{"compound": "C1 Sb6 Ti10", "space_group": "P-31m, no. 162", "method": "r2SCAN meta-GGA", "unscreened free-electron (Drude) plasma energy [eV]": 2.11, "lowest bare plasma energy over all polarisations [eV]": 1.84, "lowest plasmon energy [eV]": 17.91, "percentage of solar radiation absorbed by an opaque slab [%]": 47, "luminous transmittance T_lum for a 10 nm thin film [%]": 26, "width of the energy range where the principal components of Re ε differ in sign [eV]": 0.00}
{"compound": "Cl1 Gd1 I2", "space_group": "C2/m, no. 12", "method": "r²SCAN+rVV10", "average volume of gadolinium atoms by Bader partitioning [Å3]": 17.5, "average volume of iodine atoms by Bader partitioning [Å3]": 51.5, "average volume of chlorine atoms by Bader partitioning [Å3]": 35.0}
{"compound": "Al1 Bi2 Y6", "space_group": "P-62m, no. 189", "method": "r²SCAN+rVV10", "average Bader charge of Y [e]": 1.18, "average Bader charge of Al [e]": -2.74, "average Bader charge of Bi [e]": -2.16}
{"compound": "Co1 Ge1 Mo1", "space_group": "Pnma, no. 62", "method": "r2SCAN meta-GGA", "nearest-neighbour Co–Ge distance [angstrom]": 2.33, "nearest-neighbour Mo–Ge distance [angstrom]": 2.58}
{"compound": "C1 S3 Te3 Y8", "space_group": "R-3m, no. 166", "method": "r²SCAN+rVV10", "yttrium 4d density of states at the Fermi energy per eV per yttrium atom": 0.74, "carbon 2p density of states at the Fermi energy per eV per carbon atom": 0.043, "tellurium 5s density of states at the Fermi energy per eV per tellurium atom": 0.007, "tellurium 5p density of states at the Fermi energy per eV per tellurium atom": 0.070, "sulfur 3p density of states at the Fermi energy per eV per sulfur atom": 0.057}
{"compound": "La6Au2ON", "space_group": "P21/c", "method": "r²SCAN+rVV10", "calculated band-gap energy [eV]": 0.0}
{"compound": "Ag1 Ga1 O6 Se2", "space_group": "Pnma, no. 62", "method": "r2SCAN meta-GGA", "average volume of silver atoms by Bader partitioning [Å3]": 19.1, "average volume of gallium atoms by Bader partitioning [Å3]": 7.0, "average volume of selenium atoms by Bader partitioning [Å3]": 14.4, "average volume of oxygen atoms by Bader partitioning [Å3]": 12.8}
{"compound": "Au1 Br4 Fr1", "space_group": "P2_1/c, no. 14", "method": "r²SCAN+rVV10", "cell volume per atom [Å3/atom]": 36}